Calculated properties

Task: estimate the r2SCAN with spin–orbit coupling result for holes in half-Heusler FeTaSb (remark: The undoped crystal's own electrons and holes change the coefficient by 10 μV/K or more up to 10¹⁸ per cm³ at 900 K, and the second set's often at heavier doping and lower temperature too. Those values hang on the gap, and on giving electrons and holes the same relaxation time. HSE06 gives these bands a gap of 1.57 eV).
Answer: peak τ-scaled power factor σS²/τ at 300 K 30 ×10¹⁰ W/(m K² s), peak τ-scaled power factor σS²/τ at 600 K 80 ×10¹⁰ W/(m K² s) and peak τ-scaled power factor σS²/τ at 900 K 120 ×10¹⁰ W/(m K² s)

Task: estimate the r2SCAN with spin–orbit coupling result for electrons in Ga8As7P [F-43m].
Answer: maximum S²σ/τ at 300 K for abs(S) ≥ 100 μV/K 0.96 ×10¹⁰ W/(m K² s)

Q: What does r2SCAN with spin–orbit coupling give for electrons in Ba4AgSb3O12 [Im-3m] (remark: The undoped crystal's own electrons and holes change the coefficient by 10 μV/K or more up to 10¹⁸ per cm³ at 600 K and up to 10¹⁹ at 900 K, and the second set's often at heavier doping and lower temperature too. Those values hang on the gap, and on giving electrons and holes the same relaxation time. r2SCAN usually makes a gap too narrow. HSE06 gives these bands a gap of 1.23 eV)?
A: The peak τ-scaled power factor σS²/τ at 300 K is 2.1 ×10¹⁰ W/(m K² s), the peak τ-scaled power factor σS²/τ at 600 K is 5.9 ×10¹⁰ W/(m K² s) and the peak τ-scaled power factor σS²/τ at 900 K is 10 ×10¹⁰ W/(m K² s).

Task: estimate the r2SCAN with spin–orbit coupling result for holes in monoclinic BaO$_{2}$ [C2/c, no. 15].
Answer: peak τ-scaled power factor σS²/τ at 300 K 30 ×10¹⁰ W/(m K² s), peak τ-scaled power factor σS²/τ at 600 K 58 ×10¹⁰ W/(m K² s) and peak τ-scaled power factor σS²/τ at 900 K 72 ×10¹⁰ W/(m K² s)

Q: What does r2SCAN with spin–orbit coupling give for electrons in trigonal TiZr$_{2}$Ba$_{3}$O$_{9}$ [P$\bar{3}$m1, no. 164]?
A: The peak τ-scaled power factor σS²/τ at 300 K is 24 ×10¹⁰ W/(m K² s), the peak τ-scaled power factor σS²/τ at 600 K is 59 ×10¹⁰ W/(m K² s) and the peak τ-scaled power factor σS²/τ at 900 K is 81 ×10¹⁰ W/(m K² s).

Q: What does HSE06 with spin–orbit coupling give for electrons in tetragonal Ga$_{3}$AgAs$_{2}$Se$_{2}$ [P$\bar{4}$m2, no. 115]?
A: The maximum S²σ/τ at 600 K for abs(S) ≥ 100 μV/K is 3.1 ×10¹⁰ W/(m K² s) and the maximum S²σ/τ at 900 K for abs(S) ≥ 100 μV/K is 7.1 ×10¹⁰ W/(m K² s).

Task: estimate the r2SCAN with spin–orbit coupling result for electrons in orthorhombic SnPtS [Pca2$_{1}$, no. 29] (remark: The undoped crystal's own electrons and holes change the coefficient by 10 μV/K or more up to 10¹⁹ per cm³ at 900 K, and the second set's often at heavier doping and lower temperature too. Those values hang on the gap, and on giving electrons and holes the same relaxation time. r2SCAN usually makes a gap too narrow. HSE06 gives these bands a gap of 1.03 eV).
Answer: maximum S²σ/τ at 300 K for abs(S) ≥ 100 μV/K 9.6 ×10¹⁰ W/(m K² s) and maximum S²σ/τ at 600 K for abs(S) ≥ 100 μV/K 33 ×10¹⁰ W/(m K² s)

Task: estimate the r2SCAN with spin–orbit coupling result for electrons in rhombohedral SnS$_{2}$ [R$\bar{3}$m, no. 166].
Answer: peak τ-scaled power factor σS²/τ at 300 K 18 ×10¹⁰ W/(m K² s), peak τ-scaled power factor σS²/τ at 600 K 43 ×10¹⁰ W/(m K² s) and peak τ-scaled power factor σS²/τ at 900 K 70 ×10¹⁰ W/(m K² s)